Simulation summary

Calculations on monoclinic MgSbO2F [P2_1/m, monoclinic] with HSE06+BSE yield a n(589 nm) with excitonic effects of 2.204.
Calculations on Sc4Se3STe2 [C2] (-2% biaxial strain in the (010) plane) with DFT-r2SCAN yield an energy difference ΔE with respect to the unstrained lattice of 8.767 meV/atom and a mean in-plane normal stress in the tension-positive convention of -2.716 GPa.
Calculations on tetragonal lithium thiophosphate [I-42m, tetragonal] with DFT-r2SCAN yield a theoretical density of 1.913 g cm⁻³, an average distance from each atom to its closest neighbor of 2.201 Å, a length of lattice vector a of 5.566 Å, a unit-cell parameter c of 10.09 Å and an average distance from the Li site to its 4 nearest neighbors of 2.449 Å.
With SevenNet-l3i5 (machine-learned potential), we obtain for trigonal MoPd2Au2 [P-3m1, trigonal] a C44 of 13.64 GPa, a νH of 0.422, a polycrystalline longitudinal sound velocity of 3.464 km/s, a shear sound speed (polycrystalline) of 1.275 km/s and a Debye temperature ΘD from the average sound velocity of 169.3 K.